First-principles data

Q: What does PBEsol give for chalcopyrite AgGaS2 in I-42d, No. 122 ((110) in-plane biaxial strain of +3%, no out-of-plane cell relaxation)?
A: The energy relative to the unstrained cell is 17.88 meV/atom and the mean in-plane stress, positive in tension is 4.258 GPa.

Task: estimate the r2SCAN result for Mg2Si in Fm-3m, No. 225 ((001) plane strained biaxially by -1%).
Answer: energy relative to the unstrained cell 1.944 meV/atom and mean in-plane stress, positive in tension -1.497 GPa

Task: estimate the HSE06 result for NbCo2Zn in Fm-3m, No. 225 ((001) plane strained biaxially by -1.2%) (remark: doubtful).
Answer: energy relative to the unstrained cell 2.695 meV/atom and mean in-plane stress, positive in tension -2.494 GPa

Task: estimate the r2SCAN result for MgCd4S5 in R3m (-2.4% biaxial strain in the (11-20) plane).
Answer: energy relative to the unstrained cell 7.801 meV/atom and mean in-plane stress, positive in tension -2.067 GPa